Calculated properties

C (space group Fd-3m), Mo_C; r2SCAN with HSE06 band edges (remark: less sure for a partly filled d or f shell; the host's gap may be too narrow); (+/0) thermodynamic transition level above the valence band edge: 0.88 eV; donor ionization energy (+/0): 4.42 eV
Sc substituting for Al at the asymmetric 35.4° grain boundary (1 -4 1)/(-11 -4 5) (Σ27) in L12 Al3Sc, minimum-energy configuration among those tested, 3.76 antisite atoms/nm²; r2SCAN + Landauer transport (remark: this method missed its lab check on pure metals' clean boundaries; includes any change in the boundary's own structure); solute contribution to the specific grain boundary resistance: 0.31 fΩ m²
GaN, Si_N, charge -1, C3v symmetry, local vibrational mode: the 2nd highest of 2, in a phonon gap; r2SCAN meta-GGA (remark: its lab check passed, but had no case like this); harmonic vibrational frequency: 517 cm^-1; ω_harm (defect ²⁸Si → ³⁰Si): 506 cm^-1
amorphous InGaZnO4 (cooled at 270 K/ps), O atom (bonded to 1 In, 1 Ga and 1 Zn; 3.74 Å from the defect) at interstitial H (charge +1; as a hydroxyl; nearest metals Ga at 2.4 Å, Ga at 2.6 Å, In at 2.7 Å, In at 2.8 Å and Ga at 2.9 Å); HSE06 on r2SCAN geometries (remark: such values missed their lab check; a learned potential made the glass); ¹⁷O quadrupole coupling constant (C_Q): 5.84 MHz
HCl-treated amorphous HfO2 (bare before treatment, 15.1 HCl/nm² adsorbed), 1.20 nm² slab cell; r2SCAN+rVV10 (remark: a rebuilt layer, which a real surface needn't reach; from a provisional projection; one patch of a glass that a learned potential made); mean Hf–O back-bond ICOHP on the unmodified surface (bonds that stay intact, surface Hf later lifted and bonded to 5 added Cl): -5.64 eV; mean ICOHP per surviving Hf–O back bond on the modified surface (lifted surface Hf bonded to 5 of the added Cl atoms): -4.28 eV
gas-phase reaction [ZnHI]2 → 2 ZnHI; ωB97M-V//PBE0-D3(BJ) (remark: not checked against measurements); enthalpy of dissociation at 298 K: 60.6 kJ mol⁻¹; ΔG_rxn at 298 K and 1 bar: 21 kJ mol⁻¹; ΔG_rxn at 500 K and 1 bar: -8 kJ mol⁻¹; ΔG_rxn at 700 K and 1 bar: -37 kJ mol⁻¹
Au vacancy on Al-terminated fluorite AuAl2(111), ideal bulk truncation, energetically most favorable termination; r2SCAN meta-GGA (remark: this method missed its lab check on pure metals' adatoms; its lowest form is Al vacancy plus Al on Au's site; a lower path may exist; this ideal face wouldn't be stable in equilibrium); activation energy for migration: 1.46 eV; diffusion activation energy including the defect formation energy, for the stoichiometric crystal at 300 °C: 2.61 eV; saddle-point energy relative to the unreconstructed defect: 0.77 eV
aqueous cleavage of the Si-N bond of Si(NH2)2-NH in the ring Si(NH2)2NH(SiH2NH)2 (a cluster model of silicon nitride) by HF with H3O⁺, 1 M pre-complexed etchant, +3 explicit H2O, associative route, alternative to the lowest route found; PBE0-D3(BJ)/SMD//B3LYP-D4 (remark: this method missed its lab check; ωB97M-V's Si-N barriers are far below those from measured etch rates); ΔG‡(25 °C, largest rise from reactants or any earlier minimum): 32.0 kJ mol⁻¹
SiH3(NMe2) adsorbed on α-cristobalite SiO2(101) with 4.9 Si-CH3 per nm², adsorbed without dissociation, 0.61/nm²; r2SCAN+rVV10; surface deformation energy: 0.01 eV; adsorbate contribution to the deformation energy: 0.00 eV; interaction energy between the distorted adsorbate and distorted surface: -0.35 eV; ΔEc,nl on adsorption (nonlocal dispersion term): -0.24 eV
polar orthorhombic (Pca21) ZrO2 with Pb on 3.12% of the cation sites and compensating vacancies on 1.56% of the O sites, stress-free, one quasi-random Zr31PbO63 cell, single domain, axis 1 the long one and 3 along the polarization as counted from fluorite; r2SCAN+rVV10; clamped-ion piezoelectric constant e33: 0.65 C/m²; e33, ionic part: -2.21 C/m²; clamped-ion C33: 409 GPa
ordered Hf0.5Zr0.5O2 (space group Pc), nearest-neighbor Ga_Hf–H_i pair, polar orthorhombic phase, Hf and Zr in alternate (001) planes, charge -2, C1 symmetry, local vibrational mode: the 2nd highest of 3; r2SCAN meta-GGA (remark: the structure may be metastable in r2SCAN); Δω_harm (H→D at the defect): -386.9 cm^-1; harmonic H/D frequency ratio with the defect's H replaced by D: 1.391
the reaction CH3C(C)C* → CH2C(C)C* + H* on Ni(111); r2SCAN+rVV10//rev-vdW-DF2 (remark: the same calculation in rev-vdW-DF2 missed its lab check); activation energy from the adsorbed reactant: 1.41 eV